r2SCAN meta-GGA gives the (11-22) surface of HfCu2 (P6/mmm) a surface energy per unit area of 1.9 J/m².

r2SCAN meta-GGA predicts that a (01-12)-oriented NiPtO2 surface (R-3m) has a surface energy per unit area of 1.0 J/m².

r2SCAN+rVV10 predicts that a (102)-oriented Ag2CdSiTe4 surface (I-42m) has a surface energy per unit area of 0.4 J/m².

r2SCAN+rVV10 gives a (001)-oriented PbLa5Te4 surface (I4/m) a surface energy per unit area of 0.6 J/m².

r2SCAN+rVV10 predicts that a (107)-oriented Ti3Nb2 surface (I4/mmm) has a surface energy per unit area of 2.1 J/m².

r2SCAN meta-GGA predicts that a (211)-oriented Sm3Au3Sb4 surface (I-43d) has a surface energy per unit area of 1.0 J/m².

r2SCAN meta-GGA gives the (10-4) surface of Tc3CoRu9 (Pm) a surface energy per unit area of 2.5 J/m².

r2SCAN+rVV10 predicts that a (011)-oriented YPSe4 surface (P-1) has a surface energy per unit area of 0.2 J/m².

r2SCAN meta-GGA gives a (-311)-oriented CeHf7O16 surface (P-1) a surface energy per unit area of 1.3 J/m².

r2SCAN+rVV10 gives a (001)-oriented Zr4GeC2 surface (Cmcm) a surface energy per unit area of 2.2 J/m².

r2SCAN meta-GGA predicts that a (010)-oriented CrB-type LaGa surface has a surface energy per unit area of 0.6 J/m².

r2SCAN+rVV10 predicts that a (01-1)-oriented Au3Al(NO2)4(NO3)16 surface (P-1) has a surface energy per unit area of 0.2 J/m².

r2SCAN meta-GGA predicts that a (102)-oriented Mn3FeGa4 surface (P4/mmm) has a surface energy per unit area of 1.3 J/m².

r2SCAN meta-GGA predicts that the (010) surface of LiErW2O8 (P2/c) has a surface energy per unit area of 0.6 J/m².

DFT (PBEsol) gives the (0001) surface of Hf6CN2 (P-31m) a surface energy per unit area of 2.1 J/m².

r2SCAN meta-GGA gives a (331)-oriented LiScCuAl surface (F-43m) a surface energy per unit area of 1.4 J/m².

r2SCAN meta-GGA predicts that a (001)-oriented Ba2Nd2Cu2Ti2O11 surface (P4/mmm) (remark: may be polar) has a surface energy per unit area of 1.3 J/m².

r2SCAN+rVV10 predicts that the (0001) surface of Sc2Co3Al (R-3m) has a surface energy per unit area of 2.1 J/m².

r2SCAN meta-GGA gives a (211)-oriented tetragonal AgGaS2 surface a surface energy per unit area of 0.6 J/m².

r2SCAN meta-GGA predicts that a (111)-oriented Li2SnSeS2 surface (Cmc2_1) has a surface energy per unit area of 0.5 J/m².

r2SCAN+rVV10 predicts that a (11-21)-oriented Sc6CdTe2 surface (P-62m) has a surface energy per unit area of 1.2 J/m².

r2SCAN meta-GGA gives the (100) surface of Nb6OsPd (Pm-3) a surface energy per unit area of 2.6 J/m².

r2SCAN+rVV10 predicts that a (210)-oriented cubic perovskite KZnF3 surface has a surface energy per unit area of 0.8 J/m².

r2SCAN meta-GGA predicts that a (11-23)-oriented Nd3BiO6 surface (R-3) has a surface energy per unit area of 0.9 J/m².

r2SCAN meta-GGA gives a (0001)-oriented Lu8Y7MoO24 surface (P-3m1) (remark: may be polar) a surface energy per unit area of 1.3 J/m².

r2SCAN meta-GGA gives the (10-17) surface of Ca2AsI (R-3m) a surface energy per unit area of 0.4 J/m².

r2SCAN+rVV10 predicts that a (010)-oriented Tl3AgTe2 surface (P2_1/c) has a surface energy per unit area of 0.3 J/m².

r2SCAN meta-GGA predicts that a (116)-oriented Ta7Nb surface (I4/mmm) has a surface energy per unit area of 2.6 J/m².

r2SCAN meta-GGA predicts that a (301)-oriented Sc8Te surface (I4/mmm) has a surface energy per unit area of 0.9 J/m².

r2SCAN+rVV10 predicts that a (311)-oriented ZrB12 surface (Fm-3m) has a surface energy per unit area of 3.2 J/m².

r2SCAN+rVV10 gives a (114)-oriented AgCuHgSnTe4 surface (I-4) a surface energy per unit area of 0.5 J/m².

r2SCAN meta-GGA gives a (203)-oriented BaLaO surface (P4/nmm) a surface energy per unit area of 0.5 J/m².